rhombohedral Ba3Lu4O9 [R3] by a switching path (energies and Berry phases in r²SCAN+rVV10) → ideal switching field 13.8 MV/cm